Calculated properties

* Tb$_{3}$Co$_{2}$Ge$_{3}$ [Cmcm, #63], (0 1 0) surface plane: r²SCAN work function 2.85 eV